First-principles data

[r2SCAN] Y3Ag2Ga (P4/mmm, #123): L* = 78, redness (a*) = 0.00, color parameter b* = 13, C*ab = 13
[r2SCAN] Ba2SrAl2Si2 (Immm, #71): L* = 70, redness (a*) = 3, color parameter b* = -3, C*ab = 4
[r2SCAN] ZrTi2Pd3 (P4/mmm, #123): L* = 78, redness (a*) = 3, color parameter b* = 11, C*ab = 12
[r2SCAN] ZrBeCd (Cmcm): L* = 84, redness (a*) = -3, color parameter b* = -1, C*ab = 3